First-principles data

| Compound | Case | Theory | Closest niobium–nitrogen distance, charge state +2 [Å] | off-center distance of the Nb dopant, charge state +2 [Å] | Closest niobium–nitrogen distance, charge state +1 [Å] | off-center distance of the Nb dopant, charge state +1 [Å] | Closest niobium–nitrogen distance, charge state 0 [Å] | off-center distance of the Nb dopant, charge state 0 [Å] |
|---|---|---|---|---|---|---|---|---|
| hexagonal GaN | Nb-on-Ga substitution | HSE06 | 1.94 | 0.04 | 1.97 | 0.11 | 2.04 | 0.17 |